Simulation summary

| Formula | Space group | Case | Method | Remark | Result |
|---|---|---|---|---|---|
| cleavage of the Si–N bond by aqueous F⁻ in the SiF3-NHCH3 cluster model of SiCN | - | microsolvated by 3 extra waters, 1 mol/L etchant, associative route | r2SCAN-D4/SMD//B3LYP-D4 | this method missed its lab check | reactant-complex free energy at 25 °C, referenced to the free reactants 21.7 kJ mol⁻¹; relative Gibbs energy of intermediate 1 (adduct, 25 °C, separated reactants = 0) -29.0 kJ mol⁻¹; second-intermediate free energy referenced to the free reactants (adduct, 25 °C) 3.6 kJ mol⁻¹; ΔG(separated reactants → adduct IM3) at 25 °C -82.6 kJ mol⁻¹; ΔG‡ of TS4 (Si–N bond scission) measured from the separated reactants at 25 °C -38.0 kJ mol⁻¹; ΔG of the product complex vs. separated reactants (25 °C) -80.6 kJ mol⁻¹ |
| amorphous In-Ga mixed oxide with a molar In-to-Ga ratio of 2:1 | - | O atom (bonded to 4 In; 3.49 Å from the defect) at interstitial H (charge +1; as a hydroxyl; nearest metals In at 2.6 Å, In at 2.6 Å, In at 2.8 Å, Ga at 2.8 Å and Ga at 3.0 Å) | HSE06 on r2SCAN geometries | such values missed their lab check; a learned potential made the glass; the sign means little, as η is near 1 | nuclear quadrupole coupling constant C_Q of ¹⁷O -2.06 MHz |
| the reaction NiCp(NO)(g) + 11/2 O2(g) → Ni(s) + 5 CO2(g) + 3/2 H2(g) + NO(g) + H2O(g) | - | - | CCSD(T) with measured sublimation enthalpies | - | enthalpy change of the reaction at 298 K -23.31 eV |
| Bi-doped diamond (Fd-3m) with [Bi] = 5.5×10²¹ cm⁻³ (3.12 at.% on C sites) | - | neutral dopants on a regular lattice, r2SCAN cell of the dopant-free crystal, SOC off | TASK on r2SCAN geometries | not checked against measurements; its carriers are neither clearly free nor bound | doping-induced shift of the lowest VBM-derived level -1.799 eV; spectral weight carried by the lowest component of the split valence band maximum 22 %; doping-induced shift of the second-lowest sublevel of the split valence band edge 0.555 eV; spectral weight of the second-lowest sublevel of the split valence band edge 67 % |
| α-cristobalite SiO2(101) with 4.9 single silanols per nm² | - | band of the antisymmetric C-H stretch of CH3 bonded to N (the lower in wavenumber of 2 such; 7 modes per cell) at the reacting site after the step Mg-O-H* + Hf(NMe2)4 → Mg-O-Hf(NMe2)3* + HNMe2 (earlier: MgCp2 binds at O-H and loses Cp as CpH, then H2O replaces the grafted group's Cp with OH, releasing CpH), 1.6 nm² cell | r2SCAN+rVV10 | such values missed their lab check in r2SCAN+rVV10; the product may have lower forms | harmonic freq. (intensity-weighted avg.) 2984 cm⁻¹; Morse-estimated fundamental ν_01 2851 cm⁻¹; harmonic frequency ω of the deuterated analog (D for H) 2210 cm⁻¹ |
| shorted FeCAP made of (001)-oriented Pca21 ZrO2 and (111)-oriented, titanium-terminated TiC electrodes | - | monodomain film of 8 cation layers, rocksalt TiC electrodes strained to the film lattice, sharp interfaces, P relative to cubic fluorite | LDA on r2SCAN+rVV10 geometries | not checked against measurements; the film became distorted at an interface | out-of-plane E-field in the film (negative if depolarizing) -0.6 MV/cm |
| adsorbed MoO2Br2 on Mo(321) with preadsorbed Br at 6.3 atoms/nm² | - | 1.11 nm² surface supercell | rev-vdW-DF2 | the layer rearranges into a higher form than its reference, and a lower one may exist | net adsorbate charge (Bader partitioning of the electron density) -1.90 e; ΔΦ (after minus before adsorption) 0.30 eV; highest unscaled harmonic adsorbate frequency ω_max 551 cm⁻¹ |
| clean Si(001)-2×1 surface, top layer P | - | neutral Sb atom on Si's site, 2.36 nm² surface cell | r2SCAN+rVV10 | a carrier lies partly on the slab's underside; includes a rearrangement of the surface | change in the cell's outward dipole (with Sb in the third atomic layer (under a dimer row), from the slab with Sb in the ninth atomic layer) 0.11 e Å |
| dissociation of adsorbed MoO2Br2 into adsorbed MoO2Br and Br on the I-covered, Si-terminated Mo3Si(110) surface (5.9 I nm⁻²) | - | 1.35 nm² surface supercell | harmonic transition-state theory on rev-vdW-DF2 | this method missed its lab check on clean surfaces' barriers; the layer rearranges into a higher form than its reference, and a lower one may exist; the barrier may be far too high, as the path may not begin at the reactant's lowest pose; only an estimate, as no saddle converged; may be too fast, as any rise to the separated fragments isn't counted | log10(k_1/s⁻¹), forward step, T = 200 °C 8.5; log10(k_1/s⁻¹), forward step, T = 300 °C 9.2; log10(k_1/s⁻¹), forward step, T = 400 °C 9.7 |
| gaseous SiMe2(NHSiMe3) | - | name: dimethyl(trimethylsilylamido)silicon | G0W0@ωB97X-D3(BJ)//ωB97X-D3(BJ) | not checked against measurements | binding energy of the occupied level numbered 7 from the HOMO, degenerate sets counted once 11.9 eV; binding energy of the occupied level numbered 8 from the HOMO, degenerate sets counted once 13.4 eV; binding energy of the occupied level numbered 9 from the HOMO, degenerate sets counted once 13.7 eV; binding energy of the occupied level numbered 10 from the HOMO, degenerate sets counted once 14.0 eV; binding energy of the occupied level numbered 11 from the HOMO, degenerate sets counted once 14.4 eV; binding energy of the occupied level numbered 12 from the HOMO, degenerate sets counted once 14.8 eV |
| monoclinic zirconium dioxide | P21/c | F atom occupying an O lattice site adjacent to a N atom occupying an O lattice site, charge -1, spin 1/2, on the O site with 4 Zr at a mean 2.21 Å and the O site with 3 Zr at a mean 2.09 Å, about C1 symmetry, nucleus: N with 4 Zr at 2.11 to 2.22 Å, part of the defect, 4.58 Å from the atom with the most spin | r2SCAN on HSE06 geometries | in a test radical the isotropic part was over 25% off the all-electron value | isotropic hyperfine parameter A_iso of ¹⁴N 0.15 MHz; dipolar hyperfine coupling T of ¹⁴N (A∥ = A_iso + 2T) 0.08 MHz |
| reactant complex of the gas-phase abstraction Ti(N(CH3)2)3Cp + CH3 → Ti(CH3NCH2)(N(CH3)2)2Cp + CH4 | - | calculated as a doublet | ωB97M-V//ωB97X-D3(BJ) | not checked against measurements | enthalpy minus the summed enthalpies of the isolated reactants, all at 298 K -8.9 kJ mol⁻¹ |
| amorphous phase of In-Ga-Zn-O with 3:2:1 cation stoichiometry | - | In atom (bonded to 5 O and 1 H; to 6 O without the defect; 1.95 Å from the defect) at an O vacancy holding one H (charge -1; as H on metal; the missing O was bonded to 2 In and 1 Ga; nearest metals In at 1.9 Å, In at 2.1 Å, Ga at 2.4 Å, Ga at 3.3 Å and Ga at 3.4 Å) | r2SCAN meta-GGA | not checked against measurements; a learned potential made the glass; it may ionize in a larger cell; metals trap two of the electrons, and in HSE06 such forms are almost never as stable as charge +1; without the cell's charged background, about 0.2 eV higher per unit of positive charge; with the core hole its sign may differ | initial-state In 1s core-level shift (CLS) from the mean In binding energy in the defect-free film 0.43 eV; initial-state In 1s core-level binding energy shift relative to the same atom in the defect-free structure 0.34 eV |
| amorphous HfO2 with 6.7 F atoms/nm² | - | O atom (bonded to 2 H, and to Hf of the surface; donating an H bond to F) of intact adsorbed H2O, 0.84 nm⁻² coverage | HSE06 ΔSCF on r2SCAN+rVV10 geometries | not checked against measurements; one small patch, and a learned potential made the glass; the surface is metastable, as it has a lower form; a bond of the surface opens | XPS chemical shift of O 1s vs. O bonded to 2 H in H2O(g) 0.22 eV |
| reaction 3 HfBr4(g) + 9/2 N2H4(g) → Hf3N4(s) + 3/2 N2(g) + 12 HBr(g) + 2 NH3(g) | - | - | RPBE//rev-vdW-DF2 | this method missed its lab check, putting depositions too far uphill | ΔE_elec of reaction 3.98 eV; Δ_rG at 200 °C, p_i = 1 bar for every gas -2.27 eV; Δ_rG at 300 °C, p_i = 1 bar for every gas -3.23 eV; Δ_rG at 400 °C, p_i = 1 bar for every gas -4.19 eV |
| clean GaP(110) slab | - | reaction AsH2C(CH3)3(g) → AsHC(CH3)3* + H* (dissociative adsorption; AsHC(CH3)3 goes to the Ga atom and H to the P atom) at two bonded surface atoms (bare Ga and bare P), 1.25 nm² surface cell | HSE06-D3(BJ)//r2SCAN+rVV10 | r2SCAN+rVV10 missed its lab check on barriers | E_act (adsorbed reactants → TS) 1.17 eV; TS energy relative to isolated reactants -0.14 eV; reverse barrier 1.20 eV |
| (Sr, Sn)-codoped w-GaN with Sr on 16.7% and Sn on 16.7% of cation sites | - | fully relaxed, single Ga32Sr8Sn8N48 SQS, single domain | DFT-LDA | the same calculation in r2SCAN+rVV10 missed its lab check; the gap is narrow, which makes responses unsure; linear only in small strains | piezoelectric coefficient d31 -3.0 pm/V; piezoelectric coefficient d15 -5.9 pm/V |
| bare wurtzite ZnO(10-10) surface | - | surface Zn atom (bonded to 3 O, and to Si of the adsorbate; 0.3 Å above the adsorbate-free surface's top heavy atom) beside the adsorbed product of the step SiCl3* → SiCl2* + Cl* (earlier: Si2Cl6 dissociates at its bond to SiCl3; SiCl3 = trichlorosilyl), 0.75 nm⁻² coverage | r2SCAN ΔSCF on r2SCAN+rVV10 geometries | its lab check passed, but had no case like this; its calibration, in a metal, may not carry over; the product may have lower forms | Zn 2p3/2 binding energy (referenced to the vacuum level of the adsorbate-free surface, calibrated to one measured line) 1026.60 eV |
| initially bare Cu(110), then modified (added Br: 2.8 per nm²) | - | recoil ejection of Br from the surface, kick along the outward normal to the Br atom, which has 2 Br-Cu bonds to the surface and is outermost, 0.72 nm² cell at 0 K, one trajectory after a recoil of 3.941 eV | r2SCAN molecular dynamics | - | Br rise (t = 17.18 fs) 0.51 angstrom; Br rise (t = 37.69 fs) 1.05 angstrom; Br rise (t = 62.6 fs) 1.58 angstrom; Br rise (t = 87.82 fs) 2.02 angstrom; Br rise (t = 123.06 fs) 2.54 angstrom; Br rise (t = 158.93 fs) 3.01 angstrom |
| reaction Ni(dmap)2* → Ni(dmap)* + dmap* on Al/Ni-terminated NiAl(110) precovered with 1.8 dmap per nm² | - | 1.64 nm² cell, dmap: 1-dimethylamino-2-propoxide | RPBE//rev-vdW-DF2 | the layer rearranges into a higher form than its reference, and a lower one may exist; the search may have missed a lower arrangement of the layer; DFT didn't follow the whole path; the reactant is unbound in this method, so this means little | energy barrier for the surface reaction from the adsorbed initial state 1.84 eV |
| clean α-Al2O3(1-102) surface | - | ordered monolayer of the amine C8H19N (R-NH2 → RNH2*, R = octyl), surface density 4.11 molecules per nm², 1 in each cell | r2SCAN+rVV10 on rev-vdW-DF2 geometries | this kind of calculation missed its lab check; such changes were mostly too negative | work function shift ΔΦ on coating (vacuum-level step, excluding band bending) -2.19 eV |
| attack of H3PO4(aq) that breaks the Si–N bond of SiF3-N(SiH3)2 (a cluster representing silicon nitride) | - | microsolvated by 4 extra waters, 1 mol/L etchant, associative route | PBE0-D3(BJ)/SMD//B3LYP-D4 | this method missed its lab check | reactant-complex free energy at 25 °C, referenced to the free reactants 27.3 kJ mol⁻¹; Gibbs free energy of the first transition state (Si-O bond formation) relative to the separated reactants at 25 °C 29.6 kJ mol⁻¹; relative Gibbs energy of intermediate 1 (adduct, 25 °C, separated reactants = 0) 0.8 kJ mol⁻¹; free energy of the hydrogen-transfer transition state TS2 with respect to the isolated reactants at 25 °C 30.8 kJ mol⁻¹; second-intermediate free energy referenced to the free reactants (adduct, 25 °C) 18.2 kJ mol⁻¹; ΔG(TS3, Si–N cleavage) vs. separated reactants at 25 °C 20.0 kJ mol⁻¹ |
| quartz-type germania | - | vacant O site adjacent to a vacant O site, net charge +2 e | r2SCAN meta-GGA | the vacancy's electrons may be shared out unevenly | Bader charge on a single Ge atom at 7.4 Å from the defect centre 2.49 e |
| cubic ruthenium monosilicide (RuSi) | Pm-3m | iodine trapped by the silicon vacancy, I coordination: 8 Ru + 6 Si, incl. E_f of the Si vacancy, μ_I from I2(g), μ_Si from elemental Si | RPBE on rescaled r2SCAN geometries | not checked against measurements | solution energy without ZPE correction 6.13 eV; E_sol incl. r2SCAN ZPE 6.15 eV |